Computed values

compound & case & method & remark & C_Q(¹⁷O) [MHz] \\
\hline
amorphous InGaZnO4 of low density (5.24 g/cm³) & O atom (bonded to 2 Ga and 1 Zn at 1.81 to 1.96 Å), defect-free, quenched sample 6 & LAK on r2SCAN geometries & such values missed their lab check; a learned potential made the glass & 5.08 \\